| formula | theory | initial-state Se-O bond length for the ligand that is lost [Å] | summed Wiberg-Mayer bond order to the departing ligand | relaxed force constant of the dissociating bond [N/m] | QTAIM charge of the leaving ligand in the reactant [e] | D_e (frozen fragment geometries) [kJ mol⁻¹] |
|---|---|---|---|---|---|---|
| the gas-phase reaction SeMe(OiPr) → SeMe + OiPr | PBE0-D3(BJ) | 1.795 | 0.87 | 343 | -0.49 | 246 |
| gas-phase reaction SeH(OEt) → SeH + OEt | PBE0-D3(BJ) | 1.791 | 0.89 | 351 | -0.47 | 238 |